rhombohedral Bi1 Ge1 Sb1 Te4 [No. 160] was studied in rev-vdW-DF2, where its unit cell dimension a equals 4.321 Å, its unit-cell edge length c equals 41.35 Å, its ρ equals 6.809 g/cm^3, its mean nearest-neighbour distance equals 3.023 Å, its distance from bismuth to the closest atom in its first coordination shell equals 3.091 Å and its distance from bismuth to the furthest atom in its first coordination sphere equals 3.221 Å.